Simulation summary

- SnWO4 (No. 52), interstitial palladium: the study of a defect (r²SCAN, against HSE06's band edges) defect formation energy E_f (EF at midgap, most favorable chemical potentials) 2.81 eV, energy to form the interstitial from its elemental reservoir at a mid-gap Fermi level 1.80 eV
- lanthanum orthoferrite (LaFeO3), (100) slab: r²SCAN+U surface formation energy 1.21 J/m2
- NiIr2 (I4/mmm): r2SCAN meta-GGA shear modulus 175 GPa, Young's modulus (Y) 443 GPa
- 14H-SiC, (10-10) slab: r2SCAN meta-GGA (remark: may be polar) surface formation energy 3.76 J/m2 [observed: SiC (hexagonal, P63mc): mean surface energy 3 J/m²]
- NdBrF2 (R-3m): r²SCAN+rVV10 V/N 19.0 A^3/atom
- Zr6ON2 (No. 58), (102) slab: r2SCAN meta-GGA work function Φ 2.89 eV
- Ti5CN4 (No. 166): r2SCAN meta-GGA V/N 9.6 A^3/atom
- Sc4SnTe4 (C2/m): r²SCAN+rVV10 density 5.37 g/cm3, energy above the convex hull of competing phases 24 meV per atom, E_coh 4.64 eV atom⁻¹, DOS(EF) 0.13 per eV per atom